Relaxed structures from a DFT study of these cases:
- a 2-atom Zn cluster on monolayer MoTe2
- a single Zn adatom on monolayer MoTe2
- a 3-atom Zn cluster on monolayer MoTe2
- a 4-atom Zn cluster on monolayer MoTe2
- a 5-atom Zn cluster on monolayer MoTe2
- a 6-atom Zn cluster on monolayer MoTe2

They can include metastable forms and reference structures, such as a clean host or a free molecule. Learned potentials proposed many of the starting structures, and made any amorphous part.

A slab (Mo16Te32Zn3), relaxed in r2SCAN+rVV10:
51
Lattice="14.1584 0 0 7.0792 12.2615 0 0 0 22.1" pbc="T T F"
Te 1.771 1.022 2.001
Te 5.311 1.022 1.999
Te 8.848 1.024 2.002
Te 12.389 1.022 1.996
Te 3.541 4.088 2.002
Te 7.079 4.089 2
Te 10.617 4.088 1.999
Te 14.159 4.088 2
Te 5.311 7.151 2
Te 8.847 7.151 2.002
Te 12.388 7.154 1.998
Te 15.929 7.153 1.999
Te 7.079 10.216 1.999
Te 10.619 10.216 1.998
Te 14.155 10.216 2.001
Te 17.699 10.216 2.003
Mo 10.621 0.002 3.788
Mo 1.77 3.065 3.795
Mo 5.313 3.067 3.794
Mo 8.847 3.072 3.795
Mo 12.387 3.066 3.792
Mo 3.543 6.133 3.794
Mo 7.077 6.129 3.798
Mo 10.619 6.13 3.793
Mo 14.157 6.133 3.793
Mo 5.315 9.191 3.795
Mo 8.848 9.197 3.793
Mo 12.383 9.193 3.795
Mo 15.926 9.196 3.791
Mo 7.079 12.259 3.792
Mo 10.62 12.259 3.793
Mo 14.158 12.26 3.791
Te 1.77 1.02 5.587
Te 5.311 1.021 5.59
Te 8.851 1.023 5.587
Te 12.389 1.022 5.585
Te 3.541 4.088 5.589
Te 7.078 4.088 5.594
Te 10.62 4.09 5.59
Te 14.157 4.089 5.587
Te 12.387 7.148 5.591
Te 5.31 7.151 5.594
Te 8.85 7.153 5.588
Te 15.928 7.155 5.59
Te 7.082 10.218 5.591
Te 10.614 10.219 5.591
Te 14.156 10.216 5.587
Te 17.7 10.219 5.586
Zn 15.983 9.732 8.368
Zn 14.65 12.039 8.371
Zn 17.328 12.046 8.504

A slab (Mo16Te32Zn3), relaxed in r2SCAN+rVV10:
51
Lattice="14.1584 0 0 7.0792 12.2615 0 0 0 22.1" pbc="T T F"
Te 1.768 1.025 1.995
Te 5.305 1.024 1.994
Te 8.848 1.021 2.014
Te 12.395 1.027 1.993
Te 3.543 4.087 2.015
Te 7.074 4.091 1.994
Te 10.627 4.089 1.993
Te 14.158 4.087 2.011
Te 8.847 7.148 1.998
Te 12.39 7.149 1.995
Te 5.309 7.152 2.002
Te 15.93 7.155 2.015
Te 7.074 10.218 1.998
Te 10.619 10.218 1.996
Te 14.159 10.213 1.993
Te 17.698 10.211 1.994
Mo 0.002 0.003 3.79
Mo 3.534 0.006 3.787
Mo 1.769 3.059 3.8
Mo 5.322 3.06 3.802
Mo 8.848 3.094 3.787
Mo 12.383 3.062 3.801
Mo 3.545 6.134 3.804
Mo 7.075 6.128 3.794
Mo 10.622 6.131 3.789
Mo 14.153 6.133 3.8
Mo 8.845 9.194 3.787
Mo 12.391 9.189 3.787
Mo 15.929 9.209 3.802
Mo 19.464 9.194 3.794
Mo 14.133 12.247 3.789
Mo 17.722 12.247 3.787
Te 8.854 1.024 5.543
Te 1.768 1.017 5.591
Te 5.307 1.016 5.593
Te 12.392 1.017 5.594
Te 3.544 4.084 5.593
Te 7.087 4.088 5.599
Te 10.616 4.092 5.594
Te 14.156 4.086 5.593
Te 5.314 7.155 5.595
Te 8.85 7.155 5.583
Te 12.383 7.154 5.591
Te 15.927 7.158 5.593
Te 7.082 10.217 5.583
Te 10.616 10.216 5.578
Te 14.152 10.219 5.593
Te 17.702 10.224 5.599
Zn 7.443 1.723 8.246
Zn 15.821 11.72 8.246
Zn 10.05 1.712 8.337

A slab (Mo16Te32Zn3), relaxed in PBEsol:
51
Lattice="13.9651 0 0 6.9826 12.0942 0 0 0 21.7983" pbc="T T F"
Te 5.234 1.006 1.936
Te 8.728 1.003 1.934
Te 12.222 1.006 1.935
Te 3.49 4.024 1.931
Te 6.979 4.034 1.934
Te 10.477 4.034 1.934
Te 13.967 4.024 1.931
Te 5.242 7.06 1.931
Te 8.728 7.059 1.935
Te 12.214 7.06 1.931
Te 13.958 10.081 1.931
Te 17.464 10.081 1.931
Te 1.746 1.012 1.954
Te 15.71 7.055 1.964
Te 6.979 10.077 1.953
Te 10.478 10.076 1.954
Mo 3.497 0.003 3.75
Mo 6.978 -0.001 3.737
Mo 13.96 0.003 3.75
Mo 5.234 3.02 3.737
Mo 8.728 3.024 3.732
Mo 12.223 3.02 3.736
Mo 3.524 6.028 3.738
Mo 13.932 6.028 3.738
Mo 6.984 6.051 3.737
Mo 10.472 6.052 3.736
Mo 8.728 9.064 3.75
Mo 15.711 9.109 3.737
Mo 17.461 12.093 3.737
Mo 15.711 3.037 3.753
Mo 12.231 9.064 3.753
Mo 19.191 9.064 3.753
Te 5.243 1.011 5.549
Te 8.728 1.012 5.536
Te 12.213 1.011 5.548
Te 6.986 4.029 5.536
Te 10.47 4.029 5.536
Te 8.728 7.048 5.548
Te 15.711 7.055 5.488
Te 1.746 1.011 5.55
Te 3.499 4.033 5.558
Te 13.957 4.032 5.557
Te 5.24 7.048 5.557
Te 12.216 7.048 5.557
Te 6.98 10.077 5.55
Te 10.477 10.077 5.55
Te 13.97 10.084 5.558
Te 17.452 10.084 5.557
Zn 15.691 5.542 8.129
Zn 14.393 7.799 8.128
Zn 16.998 7.796 8.15

A slab (Mo16Te32Zn3), relaxed in rev-vdW-DF2:
51
Lattice="14.1524 0 0 7.0762 12.2564 0 0 0 22.0907" pbc="T T F"
Te 1.769 1.024 1.994
Te 5.304 1.019 1.977
Te 8.845 1.019 1.976
Te 12.387 1.02 1.977
Te 3.536 4.083 1.98
Te 7.074 4.087 1.976
Te 10.617 4.087 1.977
Te 14.155 4.083 1.979
Te 15.922 7.15 2.003
Te 5.308 7.152 1.98
Te 8.846 7.154 1.977
Te 12.382 7.152 1.979
Te 7.073 10.212 1.994
Te 10.617 10.212 1.994
Te 14.15 10.213 1.98
Te 17.693 10.213 1.98
Mo 3.543 0.003 3.798
Mo 7.072 0.002 3.786
Mo 10.618 0.002 3.786
Mo 14.148 0.002 3.798
Mo 5.307 3.06 3.786
Mo 8.845 3.064 3.783
Mo 12.385 3.06 3.786
Mo 15.921 3.073 3.8
Mo 3.557 6.117 3.795
Mo 7.08 6.131 3.786
Mo 10.611 6.131 3.786
Mo 14.133 6.117 3.794
Mo 8.845 9.187 3.798
Mo 12.391 9.188 3.8
Mo 15.921 9.214 3.795
Mo 19.452 9.188 3.801
Te 1.769 1.023 5.607
Te 5.312 1.024 5.604
Te 8.845 1.025 5.594
Te 12.379 1.024 5.605
Te 3.547 4.082 5.607
Te 7.079 4.084 5.594
Te 10.612 4.084 5.594
Te 14.143 4.083 5.607
Te 5.315 7.143 5.608
Te 8.845 7.144 5.604
Te 12.377 7.143 5.607
Te 15.921 7.149 5.58
Te 7.074 10.213 5.607
Te 10.616 10.213 5.607
Te 14.154 10.223 5.607
Te 17.688 10.223 5.608
Zn 15.932 5.569 8.473
Zn 17.312 7.947 8.45
Zn 14.562 7.953 8.477

A slab (Mo16Te32Zn4), relaxed in r2SCAN+rVV10:
52
Lattice="14.1584 0 0 7.0792 12.2615 0 0 0 22.1" pbc="T T F"
Te 1.768 1.01 1.989
Te 5.308 1.024 1.997
Te 8.852 1.023 1.997
Te 12.389 1.017 1.992
Te 3.546 4.096 2.001
Te 7.079 4.092 2
Te 10.615 4.09 1.992
Te 14.15 4.082 1.999
Te 8.85 7.15 2.015
Te 5.308 7.152 2.016
Te 12.377 7.157 1.988
Te 15.94 7.154 2.001
Te 7.077 10.22 2.015
Te 10.617 10.217 2
Te 14.16 10.216 1.998
Te 17.702 10.216 2
Mo 7.079 0 3.787
Mo 10.622 -0.001 3.789
Mo 14.158 0.012 3.802
Mo 1.78 3.049 3.774
Mo 5.316 3.066 3.793
Mo 8.849 3.068 3.789
Mo 12.365 3.052 3.787
Mo 3.54 6.131 3.814
Mo 7.079 6.124 3.804
Mo 10.63 6.125 3.802
Mo 14.149 6.148 3.774
Mo 8.853 9.198 3.802
Mo 12.386 9.195 3.79
Mo 15.932 9.201 3.793
Mo 19.462 9.199 3.803
Mo 10.617 12.26 3.79
Te 1.775 1.03 5.593
Te 5.313 1.018 5.583
Te 8.849 1.021 5.582
Te 12.384 1.026 5.596
Te 3.535 4.067 5.589
Te 7.084 4.078 5.595
Te 10.621 4.081 5.596
Te 14.167 4.092 5.551
Te 5.312 7.154 5.6
Te 8.856 7.151 5.595
Te 12.398 7.153 5.593
Te 15.908 7.159 5.589
Te 7.081 10.224 5.595
Te 10.623 10.221 5.59
Te 14.157 10.223 5.583
Te 17.693 10.226 5.595
Zn 14.221 2.645 8.249
Zn 12.942 4.87 8.248
Zn 15.51 4.866 8.235
Zn 3.556 6.141 8.209

A slab (Mo16Te32Zn4), relaxed in r2SCAN+rVV10:
52
Lattice="14.1584 0 0 7.0792 12.2615 0 0 0 22.1" pbc="T T F"
Te 1.768 1.019 1.997
Te 5.309 1.02 1.999
Te 8.851 1.021 1.998
Te 12.389 1.027 2.011
Te 3.539 4.09 1.999
Te 7.081 4.089 1.999
Te 10.62 4.083 2.002
Te 14.157 4.086 2.003
Te 8.848 7.15 1.999
Te 12.39 7.15 2
Te 5.31 7.154 2.006
Te 15.929 7.15 2.001
Te 7.078 10.217 2.009
Te 10.612 10.223 1.988
Te 14.165 10.222 1.988
Te 17.699 10.217 2.009
Mo 0.004 0.003 3.8
Mo 10.616 0.002 3.799
Mo 1.773 3.059 3.789
Mo 5.31 3.066 3.789
Mo 8.846 3.061 3.79
Mo 12.388 3.072 3.805
Mo 3.539 6.13 3.797
Mo 7.08 6.13 3.796
Mo 10.608 6.124 3.793
Mo 14.169 6.125 3.797
Mo 5.309 9.193 3.802
Mo 8.856 9.193 3.795
Mo 12.389 9.219 3.773
Mo 15.922 9.194 3.795
Mo 10.614 12.26 3.791
Mo 14.162 12.259 3.79
Te 12.386 7.174 5.542
Te 1.774 1.022 5.592
Te 5.31 1.022 5.581
Te 8.844 1.021 5.59
Te 12.389 1.021 5.595
Te 3.542 4.082 5.586
Te 7.076 4.083 5.587
Te 10.611 4.085 5.595
Te 14.168 4.084 5.595
Te 5.31 7.148 5.593
Te 8.849 7.153 5.596
Te 15.929 7.154 5.597
Te 7.084 10.216 5.591
Te 10.622 10.219 5.589
Te 14.154 10.22 5.588
Te 17.693 10.217 5.591
Zn 12.349 5.094 8.325
Zn 13.809 7.184 8.728
Zn 11.233 7.362 8.832
Zn 12.523 6.064 10.787

A slab (Mo16Te32Zn4), relaxed in r2SCAN+rVV10:
52
Lattice="14.1584 0 0 7.0792 12.2615 0 0 0 22.1" pbc="T T F"
Te 1.77 1.024 2.001
Te 5.305 1.025 1.994
Te 8.849 1.022 1.998
Te 12.393 1.025 1.994
Te 3.542 4.087 2.011
Te 7.075 4.09 1.995
Te 10.624 4.09 1.994
Te 14.157 4.085 2.01
Te 5.308 7.151 1.999
Te 8.849 7.152 2.001
Te 12.389 7.151 2
Te 15.93 7.156 2.011
Te 7.079 10.218 2.001
Te 10.618 10.218 2
Te 14.16 10.212 1.994
Te 17.697 10.212 1.994
Mo 0.001 0.001 3.792
Mo 3.538 0.001 3.792
Mo 1.77 3.062 3.802
Mo 5.318 3.061 3.799
Mo 8.849 3.085 3.783
Mo 12.381 3.061 3.799
Mo 3.544 6.133 3.802
Mo 7.076 6.132 3.793
Mo 10.62 6.131 3.793
Mo 14.155 6.132 3.8
Mo 5.309 9.193 3.792
Mo 8.849 9.196 3.794
Mo 12.388 9.195 3.792
Mo 15.928 9.206 3.8
Mo 14.141 12.251 3.783
Mo 17.715 12.251 3.782
Te 8.85 1.022 5.529
Te 1.77 1.016 5.591
Te 5.309 1.015 5.597
Te 12.389 1.015 5.596
Te 3.544 4.085 5.592
Te 7.085 4.091 5.597
Te 10.613 4.091 5.597
Te 14.155 4.086 5.592
Te 5.314 7.156 5.594
Te 8.849 7.154 5.587
Te 12.385 7.155 5.591
Te 15.928 7.156 5.592
Te 7.08 10.217 5.586
Te 10.618 10.218 5.587
Te 14.152 10.221 5.597
Te 17.706 10.221 5.597
Zn 7.528 0.274 8.524
Zn 10.117 0.284 8.546
Zn 8.815 2.52 8.527
Zn 8.797 1.032 10.764

A slab (Mo16Te32Zn4), relaxed in r2SCAN+rVV10:
52
Lattice="14.1584 0 0 7.0792 12.2615 0 0 0 22.1" pbc="T T F"
Te 1.765 1.024 1.996
Te 5.31 1.025 1.994
Te 8.852 1.013 1.988
Te 12.388 1.016 1.992
Te 3.539 4.093 1.998
Te 7.076 4.094 2.004
Te 10.625 4.085 2.004
Te 14.164 4.091 1.993
Te 15.928 7.149 2.012
Te 5.31 7.152 2.016
Te 8.84 7.152 2.003
Te 12.397 7.155 1.99
Te 7.075 10.216 1.998
Te 10.616 10.216 1.994
Te 14.163 10.215 1.996
Te 17.701 10.219 2.011
Mo 3.539 0.001 3.786
Mo 10.618 0.01 3.8
Mo 8.841 3.049 3.779
Mo 1.77 3.069 3.79
Mo 5.301 3.066 3.792
Mo 12.413 3.053 3.787
Mo 3.538 6.123 3.803
Mo 7.08 6.13 3.815
Mo 10.625 6.148 3.781
Mo 14.149 6.125 3.801
Mo 5.314 9.202 3.803
Mo 8.845 9.202 3.793
Mo 12.39 9.198 3.786
Mo 15.926 9.197 3.8
Mo 14.159 12.26 3.786
Mo 21.235 12.26 3.79
Te 1.771 1.022 5.583
Te 5.306 1.017 5.582
Te 8.842 1.024 5.59
Te 12.392 1.026 5.595
Te 3.535 4.079 5.598
Te 7.083 4.065 5.591
Te 10.616 4.089 5.558
Te 14.157 4.082 5.596
Te 5.307 7.154 5.599
Te 8.867 7.161 5.594
Te 12.382 7.158 5.591
Te 15.921 7.151 5.596
Te 7.084 10.226 5.597
Te 10.621 10.223 5.583
Te 14.154 10.221 5.588
Te 17.696 10.225 5.595
Zn 6.984 6.135 8.225
Zn 10.532 2.661 8.294
Zn 9.243 4.906 8.251
Zn 11.827 4.895 8.28

A slab (Mo16Te32Zn4), relaxed in r2SCAN+rVV10:
52
Lattice="14.1584 0 0 7.0792 12.2615 0 0 0 22.1" pbc="T T F"
Te 1.765 1.025 1.993
Te 5.303 1.018 2.003
Te 8.854 1.029 2.001
Te 12.389 1.026 2
Te 3.53 4.09 1.988
Te 7.088 4.088 2.002
Te 10.618 4.086 2.015
Te 14.159 4.084 2.012
Te 5.312 7.152 1.994
Te 8.853 7.151 2
Te 12.386 7.153 2.011
Te 15.924 7.15 1.998
Te 7.083 10.22 1.998
Te 10.619 10.211 1.993
Te 14.156 10.209 1.989
Te 17.699 10.221 1.995
Mo 0.001 0.004 3.791
Mo 10.625 0 3.793
Mo 1.78 3.061 3.801
Mo 5.301 3.083 3.779
Mo 8.849 3.065 3.812
Mo 12.39 3.06 3.803
Mo 3.54 6.131 3.787
Mo 7.082 6.136 3.793
Mo 10.615 6.134 3.803
Mo 14.16 6.131 3.801
Mo 5.309 9.196 3.787
Mo 8.853 9.195 3.791
Mo 12.389 9.205 3.8
Mo 15.928 9.197 3.787
Mo 10.596 12.248 3.787
Mo 14.169 12.247 3.779
Te 1.772 1.017 5.597
Te 5.312 1.025 5.554
Te 8.845 1.003 5.591
Te 12.392 1.014 5.596
Te 3.546 4.093 5.591
Te 7.061 4.093 5.59
Te 10.62 4.088 5.599
Te 14.165 4.085 5.596
Te 5.308 7.157 5.584
Te 8.844 7.16 5.596
Te 12.39 7.158 5.596
Te 15.933 7.156 5.586
Te 7.078 10.217 5.583
Te 10.616 10.222 5.596
Te 14.165 10.222 5.591
Te 17.701 10.214 5.584
Zn 8.885 3.094 8.238
Zn 4.08 1.803 8.285
Zn 6.666 1.794 8.268
Zn 12.439 11.825 8.277

A slab (Mo16Te32Zn4), relaxed in r2SCAN+rVV10:
52
Lattice="14.1584 0 0 7.0792 12.2615 0 0 0 22.1" pbc="T T F"
Te 1.767 1.02 2.005
Te 5.302 1.021 1.988
Te 8.854 1.023 1.987
Te 12.386 1.021 2.005
Te 3.534 4.082 1.988
Te 7.08 4.088 1.99
Te 10.622 4.085 1.991
Te 14.158 4.093 2.005
Te 5.314 7.157 1.988
Te 8.849 7.156 1.992
Te 12.392 7.155 2.011
Te 15.924 7.158 2.012
Te 7.078 10.216 2.005
Te 10.625 10.213 2.005
Te 14.161 10.211 2.011
Te 17.69 10.213 2.016
Mo 7.08 0.017 3.776
Mo 10.612 0.007 3.797
Mo 1.771 3.069 3.795
Mo 5.306 3.065 3.783
Mo 8.851 3.064 3.783
Mo 12.389 3.069 3.795
Mo 3.556 6.124 3.777
Mo 7.079 6.133 3.784
Mo 10.607 6.124 3.783
Mo 14.158 6.131 3.809
Mo 5.312 9.187 3.797
Mo 8.853 9.194 3.796
Mo 12.389 9.195 3.809
Mo 15.926 9.195 3.82
Mo 10.622 12.26 3.795
Mo 21.235 12.26 3.799
Te 1.772 1.023 5.588
Te 5.314 1.028 5.582
Te 8.841 1.032 5.587
Te 12.386 1.026 5.591
Te 3.546 4.089 5.584
Te 7.078 4.087 5.574
Te 10.612 4.085 5.584
Te 14.159 4.082 5.598
Te 5.314 7.141 5.589
Te 8.843 7.147 5.584
Te 12.376 7.144 5.593
Te 15.952 7.131 5.591
Te 7.082 10.214 5.592
Te 10.616 10.221 5.599
Te 14.152 10.249 5.592
Te 17.704 10.222 5.597
Zn 13.888 8.002 8.142
Zn 16.173 9.259 8.262
Zn 15.571 7.423 10
Zn 14.311 9.709 10.017

A slab (Mo16Te32Zn4), relaxed in r2SCAN+rVV10:
52
Lattice="14.1584 0 0 7.0792 12.2615 0 0 0 22.1" pbc="T T F"
Te 1.766 1.018 1.99
Te 5.311 1.021 1.993
Te 8.852 1.02 1.995
Te 12.388 1.029 2.009
Te 3.543 4.09 1.992
Te 7.081 4.089 1.995
Te 10.622 4.085 2.003
Te 14.155 4.092 2.008
Te 8.851 7.149 2
Te 12.392 7.146 2.006
Te 15.923 7.15 2.012
Te 5.308 7.153 2.004
Te 7.076 10.217 2.006
Te 10.613 10.218 1.985
Te 14.167 10.22 1.989
Te 17.697 10.218 2.008
Mo 0.001 0.003 3.796
Mo 7.082 -0.001 3.787
Mo 10.617 0.003 3.799
Mo 1.781 3.058 3.781
Mo 5.311 3.066 3.787
Mo 8.844 3.059 3.787
Mo 12.388 3.07 3.808
Mo 3.542 6.125 3.796
Mo 7.08 6.13 3.795
Mo 10.612 6.125 3.798
Mo 14.16 6.129 3.813
Mo 5.307 9.194 3.8
Mo 8.854 9.194 3.793
Mo 12.39 9.215 3.774
Mo 15.922 9.199 3.801
Mo 10.616 12.259 3.783
Te 1.777 1.02 5.585
Te 5.309 1.02 5.576
Te 8.842 1.02 5.589
Te 12.39 1.02 5.597
Te 3.545 4.079 5.588
Te 7.076 4.083 5.586
Te 10.61 4.084 5.597
Te 14.174 4.074 5.594
Te 5.311 7.149 5.592
Te 8.846 7.155 5.595
Te 12.376 7.18 5.567
Te 15.931 7.154 5.601
Te 7.082 10.218 5.588
Te 10.622 10.221 5.585
Te 14.152 10.224 5.592
Te 17.698 10.221 5.593
Zn 12.341 4.943 8.208
Zn 14.165 6.764 8.465
Zn 11.751 7.197 9.305
Zn 13.274 5.469 10.585

A slab (Mo16Te32Zn4), relaxed in PBEsol:
52
Lattice="13.9651 0 0 6.9826 12.0942 0 0 0 21.7983" pbc="T T F"
Te 1.74 1.011 1.931
Te 5.229 1.003 1.946
Te 8.735 1.018 1.94
Te 12.22 1.012 1.938
Te 3.48 4.034 1.925
Te 6.994 4.032 1.94
Te 5.24 7.051 1.934
Te 8.731 7.053 1.938
Te 15.707 7.053 1.938
Te 6.986 10.081 1.935
Te 10.474 10.072 1.931
Te 13.962 10.067 1.925
Te 17.455 10.082 1.934
Te 10.473 4.031 1.955
Te 13.967 4.027 1.953
Te 12.217 7.058 1.953
Mo 10.48 0.001 3.742
Mo 13.965 0.003 3.738
Mo 5.227 3.045 3.724
Mo 3.491 6.045 3.736
Mo 13.967 6.048 3.749
Mo 6.987 6.052 3.742
Mo 5.236 9.07 3.733
Mo 8.731 9.069 3.738
Mo 15.709 9.072 3.735
Mo 10.446 12.078 3.738
Mo 13.979 12.075 3.724
Mo 1.758 3.018 3.751
Mo 8.729 3.024 3.763
Mo 12.221 3.016 3.752
Mo 10.468 6.052 3.752
Mo 12.221 9.084 3.75
Te 5.244 1.012 5.501
Te 8.724 0.988 5.55
Te 5.234 7.061 5.539
Te 15.716 7.058 5.544
Te 6.979 10.077 5.538
Te 17.46 10.073 5.539
Te 1.746 1.003 5.556
Te 12.225 0.998 5.553
Te 3.5 4.034 5.553
Te 6.963 4.037 5.55
Te 10.477 4.033 5.559
Te 13.972 4.029 5.552
Te 8.722 7.064 5.553
Te 12.221 7.062 5.551
Te 10.47 10.082 5.556
Te 13.972 10.085 5.553
Zn 8.718 3.01 8.016
Zn 3.905 1.737 8.126
Zn 12.192 11.586 8.128
Zn 6.5 1.742 8.219

A slab (Mo16Te32Zn4), relaxed in rev-vdW-DF2:
52
Lattice="14.1524 0 0 7.0762 12.2564 0 0 0 22.0907" pbc="T T F"
Te 1.764 1.025 1.976
Te 5.303 1.021 1.994
Te 8.846 1.027 1.985
Te 12.381 1.025 1.98
Te 3.536 4.086 1.979
Te 7.082 4.084 1.985
Te 10.612 4.084 1.994
Te 14.156 4.084 1.992
Te 5.31 7.148 1.98
Te 8.846 7.147 1.979
Te 15.919 7.147 1.98
Te 12.384 7.153 1.99
Te 7.077 10.215 1.979
Te 10.615 10.209 1.975
Te 14.151 10.21 1.976
Te 17.691 10.216 1.979
Mo 10.618 0.001 3.791
Mo 14.149 0.004 3.787
Mo 1.777 3.06 3.799
Mo 5.306 3.08 3.791
Mo 8.842 3.062 3.808
Mo 12.386 3.059 3.797
Mo 7.079 6.129 3.792
Mo 10.612 6.134 3.794
Mo 14.155 6.13 3.797
Mo 17.69 6.13 3.788
Mo 5.308 9.192 3.786
Mo 8.847 9.189 3.787
Mo 12.384 9.201 3.797
Mo 15.922 9.191 3.786
Mo 10.592 12.244 3.787
Mo 14.162 12.245 3.788
Te 1.765 1.016 5.607
Te 5.305 1.018 5.576
Te 8.844 1.009 5.608
Te 12.384 1.017 5.608
Te 3.542 4.093 5.607
Te 7.069 4.09 5.613
Te 10.62 4.09 5.601
Te 14.157 4.085 5.608
Te 5.307 7.153 5.598
Te 8.842 7.154 5.605
Te 12.384 7.154 5.606
Te 15.925 7.152 5.602
Te 7.075 10.214 5.596
Te 10.608 10.213 5.606
Te 14.161 10.213 5.605
Te 17.693 10.211 5.598
Zn 6.687 1.84 8.35
Zn 3.981 1.839 8.46
Zn 12.447 11.737 8.465
Zn 9.158 3.038 8.68

A slab (Mo16Te32Zn4), relaxed in PBEsol:
52
Lattice="13.9651 0 0 6.9826 12.0942 0 0 0 21.7983" pbc="T T F"
Te 1.743 1.006 1.94
Te 5.233 1.005 1.923
Te 8.733 1.006 1.926
Te 12.217 1.007 1.942
Te 3.487 4.031 1.923
Te 6.983 4.032 1.923
Te 10.477 4.029 1.926
Te 13.965 4.045 1.946
Te 5.238 7.06 1.925
Te 8.728 7.059 1.925
Te 6.981 10.078 1.942
Te 10.486 10.072 1.946
Te 12.226 7.058 1.954
Te 15.704 7.065 1.957
Te 13.971 10.068 1.958
Te 17.445 10.072 1.961
Mo 3.494 0 3.739
Mo 6.984 0.016 3.726
Mo 10.466 0.009 3.746
Mo 1.747 3.026 3.739
Mo 5.234 3.022 3.724
Mo 8.73 3.023 3.727
Mo 12.217 3.027 3.741
Mo 3.505 6.041 3.726
Mo 6.984 6.049 3.726
Mo 10.459 6.039 3.729
Mo 5.242 9.06 3.745
Mo 8.731 9.066 3.74
Mo 20.944 12.093 3.745
Mo 13.965 6.05 3.765
Mo 12.222 9.068 3.764
Mo 15.707 9.068 3.781
Te 1.748 1.009 5.543
Te 5.238 1.017 5.536
Te 8.72 1.022 5.545
Te 12.219 1.013 5.547
Te 3.499 4.028 5.536
Te 6.981 4.031 5.525
Te 10.463 4.028 5.54
Te 5.246 7.041 5.544
Te 8.721 7.048 5.54
Te 6.988 10.075 5.545
Te 13.967 4.022 5.553
Te 12.2 7.044 5.556
Te 15.737 7.033 5.564
Te 10.466 10.084 5.552
Te 13.959 10.112 5.563
Te 17.468 10.084 5.559
Zn 13.653 7.946 8.064
Zn 15.911 9.228 8.141
Zn 15.375 7.381 9.897
Zn 14.089 9.648 9.955

A slab (Mo16Te32Zn4), relaxed in rev-vdW-DF2:
52
Lattice="14.1524 0 0 7.0762 12.2564 0 0 0 22.0907" pbc="T T F"
Te 1.768 1.02 1.985
Te 5.304 1.02 1.972
Te 8.848 1.021 1.973
Te 12.383 1.022 1.983
Te 3.535 4.086 1.972
Te 7.076 4.085 1.974
Te 10.616 4.082 1.973
Te 14.153 4.095 1.989
Te 5.308 7.151 1.972
Te 8.844 7.153 1.972
Te 12.389 7.151 1.994
Te 15.917 7.158 1.997
Te 7.077 10.215 1.982
Te 10.622 10.21 1.988
Te 14.157 10.207 1.998
Te 17.683 10.209 1.998
Mo 3.541 0 3.791
Mo 7.076 0.013 3.782
Mo 10.61 0.009 3.792
Mo 1.771 3.065 3.791
Mo 5.304 3.062 3.781
Mo 8.847 3.063 3.783
Mo 12.38 3.066 3.792
Mo 3.548 6.124 3.781
Mo 7.077 6.13 3.782
Mo 10.603 6.122 3.781
Mo 14.153 6.13 3.809
Mo 5.314 9.184 3.79
Mo 8.847 9.19 3.79
Mo 12.384 9.19 3.808
Mo 15.918 9.191 3.824
Mo 21.226 12.255 3.794
Te 1.771 1.021 5.6
Te 5.307 1.029 5.597
Te 8.841 1.03 5.602
Te 12.383 1.024 5.603
Te 3.544 4.083 5.595
Te 7.076 4.085 5.588
Te 10.607 4.084 5.599
Te 14.153 4.078 5.606
Te 5.315 7.142 5.6
Te 8.841 7.146 5.598
Te 12.366 7.139 5.607
Te 15.938 7.135 5.62
Te 7.08 10.211 5.602
Te 10.607 10.217 5.606
Te 14.145 10.237 5.616
Te 17.703 10.22 5.607
Zn 13.84 8.109 8.419
Zn 16.135 9.478 8.464
Zn 14.069 10.256 10.066
Zn 15.444 7.921 10.617

A slab (Mo16Te32Zn5), relaxed in r2SCAN+rVV10:
53
Lattice="14.1584 0 0 7.0792 12.2615 0 0 0 22.1" pbc="T T F"
Te 1.764 1.031 2.009
Te 5.322 1.038 1.965
Te 8.844 1.023 1.985
Te 12.394 1.022 2.018
Te 3.536 4.096 1.988
Te 7.083 4.098 2.002
Te 10.629 4.088 2.014
Te 14.146 4.091 1.983
Te 12.396 7.146 2.013
Te 15.92 7.142 2.006
Te 5.311 7.157 1.987
Te 8.852 7.151 2.003
Te 7.076 10.222 1.996
Te 10.624 10.207 2.005
Te 14.15 10.211 1.999
Te 17.693 10.211 2
Mo 3.577 0.012 3.765
Mo 7.068 0.011 3.777
Mo 10.595 0.001 3.785
Mo 5.305 3.063 3.783
Mo 8.85 3.056 3.792
Mo 12.409 3.074 3.81
Mo 15.905 3.102 3.78
Mo 3.555 6.132 3.789
Mo 7.07 6.147 3.796
Mo 10.618 6.13 3.8
Mo 14.16 6.105 3.803
Mo 5.313 9.185 3.789
Mo 8.833 9.196 3.795
Mo 12.397 9.182 3.807
Mo 15.92 9.187 3.793
Mo 7.081 12.242 3.813
Te 1.801 1.037 5.562
Te 5.313 1.033 5.584
Te 8.834 1.018 5.589
Te 12.372 1.014 5.589
Te 3.54 4.09 5.582
Te 7.076 4.09 5.578
Te 10.616 4.083 5.596
Te 14.167 4.063 5.636
Te 12.402 7.138 5.615
Te 15.937 7.142 5.589
Te 5.306 7.152 5.6
Te 8.844 7.159 5.598
Te 7.079 10.212 5.61
Te 10.61 10.238 5.559
Te 14.167 10.225 5.598
Te 17.693 10.214 5.579
Zn 12.411 9.133 7.874
Zn 14.294 1.275 8.121
Zn 8.634 11.447 8.052
Zn 11.208 11.421 8.449
Zn 9.868 9.221 8.583
